Task: estimate the OFR2 result for Lu$_{2}$ScInO (P4/mmm).
Answer: heat of formation -1.44 eV/atom

Q: What does WC give for In$_{2}$BP$_{3}$ (I$\bar{4}$m2) (remark: doubtful: it includes the strain energy of another functional's geometry)?
A: The heat of formation is 0.05 eV/atom.

Task: estimate the DFT-PBEsol result for B$_{5}$As$_{2}$Sb$_{3}$ (Imm2).
Answer: heat of formation 0.24 eV/atom

Q: What does optB86b-vdW give for Ti$_{4}$Pd (I4/mmm)?
A: The heat of formation is -0.24 eV/atom.

Q: What does PET-OMAD-S (machine-learned potential) give for TaZrN (P4/nmm)?
A: The heat of formation is -0.93 eV/atom.

Q: What does hybrid DFT (HSE06) give for CaAu$_{4}$Ag$_{2}$ (I4/mmm)?
A: The heat of formation is -0.33 eV/atom.

Q: What does rev-vdW-DF2 give for NaGaIn$_{2}$Cl$_{6}$ (R$\bar{3}$)?
A: The heat of formation is -1.27 eV/atom.

Q: What does vdW-DF3-opt2 give for BeZn$_{3}$SeS$_{3}$ (Pmm2)?
A: The heat of formation is -0.90 eV/atom.

Q: What does MACE-MPA-0 (machine-learned potential) give for Nb$_{3}$Co (Fm$\bar{3}$m)?
A: The heat of formation is 0.01 eV/atom.

Task: estimate the MACE-MPA-0 (machine-learned potential) result for Sc$_{4}$PdPt$_{3}$Zn$_{2}$ (Cm).
Answer: heat of formation -0.94 eV/atom

Q: What does DFT (LDA) give for YAgSeS (P3m1)?
A: The heat of formation is -1.34 eV/atom.

Q: What does AM05 give for yttrium(III) telluride (R$\bar{3}$c) (remark: doubtful: it includes the strain energy of another functional's geometry)?
A: The heat of formation is -1.34 eV/atom.